HfNb2Pt (space group P42/mmc), on the lattice of TiNb2Pt
functional: PBEsol
phonon-limited resistivity at 300 K: 33 μΩ cm